Calculated properties

Task: estimate the optPBE-vdW result for CsLiHg4Bi2 (P3m1) (at the lattice parameters of CsNa4LiBi2).
Answer: electronic density of states near the Fermi level (within about 0.2 eV) 0.434 states/eV per atom